Computed values

At the DFT-PBEsol level, ordered Cu<sub>3</sub>Sn<sub>0.5</sub>Ge<sub>0.5</sub> (space group Pmm2) shows a mean density of states in a window of roughly ±0.2 eV centred on E<sub>F</sub> of 0.258 states/eV per atom.
According to DFT-r2SCAN, O<sub>6</sub>ThTi<sub>2</sub> (space group C2/c) (under uniaxial strain of +0.5% in the [010] direction) has a total energy per atom referenced to zero strain of 0.168 meV/atom and a uniaxial stress σ (positive in tension) of 0.889 GPa.